WC gives NiAgAl2 in #166 a D(E) averaged from about 0.2 eV below to about 0.2 eV above EF of 0.374 states/eV per atom, an average electron speed at the Fermi level of 7.254 10⁵ m/s, a Hill shear modulus of 48.39 GPa, an E_VRH of 129.0 GPa, an elastic stiffness c11 of 193.8 GPa and an elastic stiffness c12 of 106.7 GPa. PW91 gives P_C in SiC in #119 ((001)-oriented, in-plane biaxial strain of +1%, 1 of 16 sites doped) (remark: doubtful) a cell spin magnetic moment of 0.337 μB and a maximum site-projected spin moment of 0.005 μB. DFT (PBEsol) gives the (110) surface plane of PtNiGeSi in #99 (d_slab = 4.7 Å) a D(E) averaged from about 0.2 eV below to about 0.2 eV above EF of 0.277 states/eV per atom. HSE06@PBE gives ordered Al0.75In0.25As in #215 a calculated VBM–CBM gap of 2.07 eV.